Computed values

We ran HSE06@PBE on monoclinic HfZr3S2Se6 (space group Pm) (uniaxial strain ε = +3% along [010]) and found that its calculated minimum direct energy gap is 1.188 eV.